Simulation summary

- ZrSn4S7Se3 [P3m1], I substituting for Se (site 1 of 3), 1 in 9: SevenNet-0+D3(BJ) (machine-learned potential) substitution energy E_sub -0.48 eV
- TaSi₂ [No. 153], Mo at the Si position (Mo_{Si}), 1 in every 18 substituted: mBEEF (remark: doubtful: it includes the strain energy of another functional's geometry) substitution energy E_sub 2.15 eV
- MoN [No. 159], Mg at the Mo position (Mg_{Mo}) (site 1 of 2), 1 in every 24 substituted: r²SCAN+SOC (remark: doubtful: it includes the strain energy of another functional's geometry) substitution energy E_sub -0.81 eV
- In₂FeSe₄ [No. 82], Cu at the Fe position (Cu_{Fe}), 1 in every 5 substituted: MACE-MPA-0 (machine-learned potential) substitution energy E_sub -0.41 eV
- B1 CdO, As at the O position (As_{O}), 1 in every 16 substituted: r²SCAN substitution energy E_sub 4.83 eV
- GaAg₂MgF₇ [No. 74], Br at the F position (Br_{F}) (next to 1 Ga), 1 in every 28 substituted: HSE06 substitution energy E_sub 2.18 eV
- beta′-Mg₉Si₅, Au at the Si position (Au_{Si}) (site 3 of 3), 1 in every 10 substituted: LDA (remark: doubtful: it includes the strain energy of another functional's geometry) substitution energy E_sub -0.75 eV
- Hg₃Cd₃Se₂Te₄ [No. 1], Bi at the Te position (Bi_{Te}) (4-fold site), 1 in every 8 substituted: PET-OMAD-S (machine-learned potential) substitution energy E_sub 1.02 eV